First-principles data

Ca3Pd9B2Sn (P-3m1), Na atom occupying a Ca lattice site (12-fold site), 1 in every 6 substituted by GGA-PBEsol => DOS within ~0.4 eV of E_F 0.328 states/eV per atom
Cs5AuAsP (R3m) by GGA-PBEsol => conduction-band effective mass 0.42 m0
BaCa (P4/nmm), (100) surface, 9.3 Å film by r²SCAN => surface energy γ 0.41 J/m²
IrCoPtAl (P4mm) by r²SCAN => net spin moment 0.65 μB per atom